Calculated properties

Task: estimate the r2SCAN+rVV10 result for amorphous aluminum silicon yttrium oxide (Al0.61Si0.23Y0.16O1.615) (remark: a learned potential made the glass).
Answer: mean Born charge (Al) 2.72 e, mean Born charge (O) -1.83 e, mean Born charge (Si) 3.14 e and mean Born charge (Y) 3.58 e

Q: What does r2SCAN+rVV10 give for amorphous titanium tantalum lutetium oxide (Ti0.56Ta0.37Lu0.07O2.15) (remark: a learned potential made the glass)?
A: The mean Born charge (Lu) is 4.05 e, the mean Born charge (O) is -2.53 e, the mean Born charge (Ta) is 6.28 e and the mean Born charge (Ti) is 5.03 e.

Q: What does r2SCAN+rVV10 give for amorphous aluminum magnesium phosphorus silicon oxide (Al0.61Mg0.17P0.14Si0.08O1.595) (remark: a learned potential made the glass)?
A: The mean Born charge (Al) is 2.76 e, the mean Born charge (Mg) is 2.07 e, the mean Born charge (O) is -1.74 e, the mean Born charge (P) is 3.48 e and the mean Born charge (Si) is 3.13 e.

Task: estimate the r2SCAN+rVV10 result for amorphous As19Ge9S72 (remark: a learned potential made the glass).
Answer: mean Born charge (As) 1.85 e, mean Born charge (Ge) 2.48 e and mean Born charge (S) -0.79 e